Computed values

Formula & Symmetry & Case & Functional & DOS near EF (about ±0.4 eV) [states/eV per atom] \\
\hline
B1 zirconium nitride & - & C at the N position, 6.25% C doping & LAK & 0.310 \\
zinc tin arsenide (ZnSnAs₂) & R3m & - & DFT-PBE & 0.109 \\
Cu₄SbAs & P4mm & - & DFT-PBE & 0.316 \\
Ge₃Si₂C & P3m1 & Ga at the Si position (site 1 of 2), 1 in every 8 substituted & DFT-PBEsol & 0.123 \\
ZrNbMo2S8 & P3m1 & - & vdW-DF-C09 & 0.277 \\
Ru₂CoNiAl₄ & R-3m & - & AM05 & 0.264 \\
Zr₂N & P4₂/mnm & Se at the N position, 1 in every 8 substituted & DFT-PBEsol & 0.493 \\
SrCu₄As₂ & R-3m & Y at the Sr position, 1 in every 4 substituted & DFT-PBEsol & 0.225 \\